Calculated properties

Q: What does r2SCAN+SOC give for HfTa$_{2}$WC$_{4}$ [#8]?
A: The density of electronic states g(E) within roughly 0.4 eV on either side of the Fermi level is 0.306 states/eV per atom.

Q: What does AM05+SOC give for HfMoSb [#139]?
A: The density of electronic states g(E) within roughly 0.4 eV on either side of the Fermi level is 0.382 states/eV per atom.

Task: estimate the MS0 result for Br substituting for S in YPd3S4 [Pm-3n] (1 in 16).
Answer: density of electronic states g(E) within roughly 0.4 eV on either side of the Fermi level 0.288 states/eV per atom

Q: What does r2SCAN give for Sb on the Ge site in A15 Cr$_{3}$Ge (sublattice concentration 1/8)?
A: The density of electronic states g(E) within roughly 0.4 eV on either side of the Fermi level is 0.748 states/eV per atom.

Q: What does r2SCAN give for C on the Si site (site 2 of 4) in HfTi$_{4}$Mo$_{3}$Si$_{8}$ [#25] (sublattice concentration 1/16)?
A: The density of electronic states g(E) within roughly 0.4 eV on either side of the Fermi level is 0.552 states/eV per atom.

Task: estimate the PBEsol result for W substituting for Ti (12-fold site) in Ti6MnP2 [P31m] (1 in 18).
Answer: density of electronic states g(E) within roughly 0.4 eV on either side of the Fermi level 0.939 states/eV per atom

Q: What does HSE06 give for neutral antisite Pd on the Pt sublattice (next to 4 Pd, 6 Pt and 2 V) in VPt$_{4}$Pd$_{2}$ [#12] (28 atoms/cell)?
A: The density of electronic states g(E) within roughly 0.4 eV on either side of the Fermi level is 0.683 states/eV per atom.

Task: estimate the HSE12 result for Ni on the Cu site (site 1 of 2) in Cu$_{3}$Si [#59] (sublattice concentration 1/24).
Answer: density of electronic states g(E) within roughly 0.4 eV on either side of the Fermi level 0.208 states/eV per atom

Q: What does WC give for Pd on the Si site in Hf$_{3}$Si$_{2}$ [#127] (Pd doping level: 12.5%)?
A: The density of electronic states g(E) within roughly 0.4 eV on either side of the Fermi level is 0.755 states/eV per atom.

Task: estimate the r2SCAN+rVV10 result for Mn on the Fe site in B2 FeSi (sublattice concentration 1/16) (remark: doubtful: the average over energy may be far from the value at the Fermi level itself, and can even change the other way).
Answer: density of electronic states g(E) within roughly 0.4 eV on either side of the Fermi level 0.137 states/eV per atom

Q: What does HSE06 give for neutral antisite Sn on the Mg sublattice (next to 12 Mg) in Mg$_{14}$YSn [#187] (32 atoms/cell)?
A: The density of electronic states g(E) within roughly 0.4 eV on either side of the Fermi level is 0.428 states/eV per atom.

Task: estimate the LDA result for Au on the Pt site in RhPtSi [#216] (sublattice concentration 1/8).
Answer: density of electronic states g(E) within roughly 0.4 eV on either side of the Fermi level 0.296 states/eV per atom

Q: What does HSE12s give for YTiPd$_{6}$ [#25]?
A: The density of electronic states g(E) within roughly 0.4 eV on either side of the Fermi level is 0.340 states/eV per atom.

Q: What does r2SCAN+SOC give for a neutral Ir vacancy in Ru$_{3}$IrCu$_{2}$Al$_{6}$ [#123] (48 atoms/cell)?
A: The density of electronic states g(E) within roughly 0.4 eV on either side of the Fermi level is 0.454 states/eV per atom.

Q: What does HSE06 give for TiWRu$_{3}$Co$_{3}$ [#99]?
A: The density of electronic states g(E) within roughly 0.4 eV on either side of the Fermi level is 0.658 states/eV per atom.

Task: estimate the PBEsol result for Cl substituting for S (site 2 of 4) in TaMoS2Te2 [P3m1] (1 in 12).
Answer: density of electronic states g(E) within roughly 0.4 eV on either side of the Fermi level 0.643 states/eV per atom, total magnetic moment per cell 0.000 Bohr magnetons and highest spin magnetic moment among all atomic sites 0.000 Bohr magnetons

Q: What does r2SCAN+D3(BJ)-ATM give for an atomically thin sheet of ZrV$_{2}$Te$_{6}$?
A: The density of electronic states g(E) within roughly 0.4 eV on either side of the Fermi level is 0.519 states/eV per atom, the spin polarization P close to the Fermi level is 52.18 % and the highest spin magnetic moment among all atomic sites is 1.802 Bohr magnetons.

Task: estimate the MS-B86bl result for Ti$_{3}$Ge [#139].
Answer: density of electronic states g(E) within roughly 0.4 eV on either side of the Fermi level 1.055 states/eV per atom

Task: estimate the r2SCAN result for Pb on the Al site (site 3 of 4) in Al$_{4}$Hf$_{2}$ZrC$_{6}$ [#160] (sublattice concentration 1/16).
Answer: density of electronic states g(E) within roughly 0.4 eV on either side of the Fermi level 0.109 states/eV per atom

Q: What does HSE06 give for AlB$_{2}$ [#164]?
A: The density of electronic states g(E) within roughly 0.4 eV on either side of the Fermi level is 0.101 states/eV per atom.

Task: estimate the HSE06 result for a neutral La self-interstitial in LaNi$_{3}$Cu$_{2}$ [#191] (36 atoms/cell).
Answer: density of electronic states g(E) within roughly 0.4 eV on either side of the Fermi level 0.311 states/eV per atom

Q: What does PBEsol give for Te on the As site (site 4 of 4) in AlB$_{3}$As$_{4}$ [#160] (sublattice concentration 1/16)?
A: The density of electronic states g(E) within roughly 0.4 eV on either side of the Fermi level is 0.167 states/eV per atom.

Q: What does PBEsol+SOC give for AmOCl [#129] (remark: doubtful)?
A: The density of electronic states g(E) within roughly 0.4 eV on either side of the Fermi level is 1.037 states/eV per atom.

Q: What does PBEsol give for Sn on the Ta site (7-fold site) in Ta$_{3}$B$_{4}$ [#71] (sublattice concentration 1/15)?
A: The density of electronic states g(E) within roughly 0.4 eV on either side of the Fermi level is 0.268 states/eV per atom.

Task: estimate the HSE06 result for ZrTiSn [#157].
Answer: density of electronic states g(E) within roughly 0.4 eV on either side of the Fermi level 0.513 states/eV per atom

Task: estimate the GAM result for Cd on the Sn site in MgSc$_{2}$Sn [#123] (sublattice concentration 1/8).
Answer: density of electronic states g(E) within roughly 0.4 eV on either side of the Fermi level 0.971 states/eV per atom

Q: What does r2SCAN give for neutral antisite Sb on the Au sublattice in AuSb [#225] (32 atoms/cell) (remark: doubtful)?
A: The density of electronic states g(E) within roughly 0.4 eV on either side of the Fermi level is 0.503 states/eV per atom.

Q: What does r2SCAN give for Y on the Mo site in D019 MoCo$_{3}$ (sublattice concentration 1/6)?
A: The density of electronic states g(E) within roughly 0.4 eV on either side of the Fermi level is 0.706 states/eV per atom, the spin polarization P close to the Fermi level is -19.46 %, the total magnetic moment per cell is 8.56 Bohr magnetons and the highest spin magnetic moment among all atomic sites is 0.713 Bohr magnetons.

Q: What does EV93 give for a neutral W vacancy (site 2 of 3) in VW$_{3}$N$_{4}$ [#25] (32 atoms/cell)?
A: The density of electronic states g(E) within roughly 0.4 eV on either side of the Fermi level is 0.412 states/eV per atom.

Q: What does r2SCAN give for Pb substituting for Sn in Ti5Sn3 [P63/mcm] (1 in 12)?
A: The density of electronic states g(E) within roughly 0.4 eV on either side of the Fermi level is 0.839 states/eV per atom.

Q: What does rVV10 give for vanadium on the Ta site (site 2 of 2) in ordered TaW$_{0.5}$Mo$_{0.5}$Se$_{4}$ [#156] (sublattice concentration 1/6)?
A: The density of electronic states g(E) within roughly 0.4 eV on either side of the Fermi level is 0.329 states/eV per atom, the spin polarization P close to the Fermi level is -3.61 %, the total magnetic moment per cell is 2.492 Bohr magnetons and the highest spin magnetic moment among all atomic sites is 1.290 Bohr magnetons.

Q: What does r2SCAN+SOC give for Br substituting for B in alpha-MoB2 [P6/mmm] (1 in 16)?
A: The density of electronic states g(E) within roughly 0.4 eV on either side of the Fermi level is 0.389 states/eV per atom.